We ran HSE03 on rutile MnF2 (+3.6% biaxial strain in the (001) plane) (remark: not the ground state) and found that its largest atomic spin magnetic moment is 4.654 μB. In experiments on unstrained MnF2 (rutile, P42/mnm), the ordered moment is 5 μB (for Mn).
When trigonal NiAl2 (P-3m1) is calculated with r²SCAN (remark: doubtful), the mean magnitude of the group velocity on the Fermi surface is 6.096 10⁵ m/s.
When Ti2RuAl3 (I-4m2) (+2.4% biaxial strain in the (001) plane) is calculated with LDA, the near-Fermi-level density of states (DOS, window half-width ≈ 0.4 eV) is 0.584 states/eV per atom.
When monoclinic ZrSnS4 (Pc) is calculated with GW (G0W0@PBE), the computed bandgap energy is 0.8 eV.
When hexagonal WMoS2Se2 (P-6m2) (+2.4% biaxial strain in the (0001) plane) is calculated with rev-vdW-DF2, the energy relative to the unstrained structure is 16.95 meV per atom and the ⟨σ∥⟩ (tension positive) is 5.594 GPa.
When orthorhombic Ca2TiSnO6 (Amm2) is calculated with BLYP, the ΔHf is -2.7 eV atom⁻¹.
When trigonal Cd4Se3Te (P3m1) (+3% uniaxial strain along [0001], other dimensions held) is calculated with GGA-PBEsol, the energy relative to the unstrained structure is 6.099 meV per atom and the uniaxial stress (tension positive) is 2.180 GPa.
When InBSb2 (P-4m2) is calculated with LDA, the lowest zone-centre optic mode frequency (negative when imaginary) is 48.84 1/cm.
We ran PBE0@PBE on rhombohedral SnSiC2 (R3m) (on the lattice of PbSiC2) and found that its computed bandgap energy is 2.4 eV.
We ran GGA-PBEsol on Hf2WVO8 (Cmmm) (+2% biaxial strain in the (100) plane, other dimensions held) and found that its net spin moment is 0.2 μB/atom.
We ran GGA-PBEsol on cubic PtPbSi (F-43m) and found that its computed bandgap energy is 0.0 eV.
When tetragonal Mg4ZnO5 (I4/m) is calculated with GGA-PBE, the computed smallest direct gap is 3.638 eV.
We ran GGA-PBEsol on orthorhombic Ga3AlAsP2Sb (Amm2) and found that its V/N is 23 Å3/atom.
We ran WC on hcp Ir (+1.5% biaxial strain in the (11-20) plane) and found that its near-Fermi-level density of states (DOS, window half-width ≈ 0.2 eV) is 1.245 states/eV per atom.
We ran SevenNet-l3i5 (machine-learned potential) on tetragonal Y2AsPS8 (I-4m2) and found that its isotropic shear modulus μ (Hill approximation) is 12.67 GPa, its polycrystalline Young's modulus (Hill) is 33.92 GPa, its elastic stiffness coefficient c11 is 43.19 GPa, its elastic stiffness coefficient c12 is 16.83 GPa, its elastic stiffness coefficient c13 is 31.47 GPa and its elastic stiffness coefficient c33 is 113.4 GPa.
When GeSi2O6 (C222) is calculated with PET-OMAD-S (machine-learned potential), the V/N is 15 Å3/atom.